Cu(Me-amd) adsorbed on Al-terminated θ-CuAl2(001) precovered with 2.2 Me-amd per nm², 1.83 nm² cell, Me-amd: N,N'-dimethylacetamidinate by rev-vdW-DF2 (remark: the surface itself rearranges; it may split as it lands; the layer has a lower arrangement that the search missed) -> d(Cu_ads–Al_surf), shortest 2.40 Å, shortest Cu_ads–Cu_surf distance 2.46 Å, d(N_ads–Al_surf), shortest 2.01 Å, max. C-N bond length (adsorbate) 1.48 Å, d(C–C) in the adsorbate 1.51 Å, d_Cu–N of the adsorbed species 2.09 Å